Computed values

K3H2GeNO3 in P-1, Va_H^{0} defect (site 2 of 2), 40-atom cell
functional: HSE06
average outward relaxation of the first-neighbor shell around the defect: 0.227 Å
maximum host-atom displacement: 0.237 Å

ZrTa5Mo6 intermetallic in C2/m, Ta_Mo^{0} defect (14-fold site), 24-atom cell
functional: r2SCAN
remark: doubtful: the result may have an error that comes from the set-up or the analysis
average outward relaxation of the first-neighbor shell around the defect: 0.011 Å

titanium nickel silicide Ti3Ni2Si3 in Cmcm, Va_Ni^{0} defect, 48-atom cell
functional: r2SCAN
remark: doubtful: the result may have an error that comes from the set-up or the analysis
average outward relaxation of the first-neighbor shell around the defect: -0.154 Å

strontium palladium germanide Sr2Pd3Ge in R-3m, Pd_Ge^{0} defect, 24-atom cell
functional: r2SCAN
average outward relaxation of the first-neighbor shell around the defect: 0.073 Å
maximum host-atom displacement: 0.105 Å

barium magnesium oxide BaMgO2 in P3_121, Va_O^{0} defect, 36-atom cell
functional: r2SCAN
average outward relaxation of the first-neighbor shell around the defect: -0.043 Å
maximum host-atom displacement: 0.171 Å

hafnium zirconium silver nitride Hf2ZrAgN in P4/mmm, Va_Ag^{0} defect, 30-atom cell
functional: r2SCAN
average outward relaxation of the first-neighbor shell around the defect: -0.005 Å
maximum host-atom displacement: 0.537 Å

NiZnGa in P42/mmc, neutral Ni vacancy, 24-atom cell
functional: r2SCAN
average outward relaxation of the first-neighbor shell around the defect: -0.036 Å
maximum host-atom displacement: 0.074 Å

TaNbPd intermetallic in P4/nmm, Va_Ta^{0} defect, 24-atom cell
functional: r2SCAN
average outward relaxation of the first-neighbor shell around the defect: -0.044 Å
maximum host-atom displacement: 0.179 Å

scandium zirconium nitride Sc4ZrN4 in I4/m, Va_Zr^{0} defect, 36-atom cell
functional: r2SCAN
average outward relaxation of the first-neighbor shell around the defect: 0.193 Å
maximum host-atom displacement: 0.196 Å

potassium iron molybdenum oxide KFeMo2O8 in P-3, Fe_Mo^{0} defect, 36-atom cell
functional: HSE06
average outward relaxation of the first-neighbor shell around the defect: -0.124 Å
maximum host-atom displacement: 0.231 Å

BaLaNO in Pmc2_1, Va_Ba^{0} defect, 32-atom cell
functional: HSE06
average outward relaxation of the first-neighbor shell around the defect: 0.211 Å
maximum host-atom displacement: 0.425 Å

scandium hafnium niobium nitride Sc2Hf3NbN6 in C2/m, Sc_Hf^{0} defect (site 2 of 2), 36-atom cell
functional: r2SCAN
average outward relaxation of the first-neighbor shell around the defect: 0.017 Å
maximum host-atom displacement: 0.035 Å

FeZrF6 in Fm-3m, neutral Zr vacancy, 32-atom cell
functional: r2SCAN
average outward relaxation of the first-neighbor shell around the defect: 0.274 Å
maximum host-atom displacement: 0.274 Å

beryllium cadmium zinc selenide Be2CdZn2Se5 in R3m, Va_Se^{0} defect (next to 1 Be and 3 Zn), 40-atom cell
functional: r2SCAN
average outward relaxation of the first-neighbor shell around the defect: -0.247 Å
maximum host-atom displacement: 0.456 Å

titanium niobium molybdenum carbide Ti6NbMoC4 in R3m, Va_Ti^{0} defect (site 2 of 2), 24-atom cell
functional: r2SCAN
average outward relaxation of the first-neighbor shell around the defect: 0.033 Å
maximum host-atom displacement: 0.090 Å

La2PbI2 in R-3m, neutral La vacancy, 35-atom cell
functional: r2SCAN+D3(BJ)
average outward relaxation of the first-neighbor shell around the defect: -0.049 Å
maximum host-atom displacement: 0.194 Å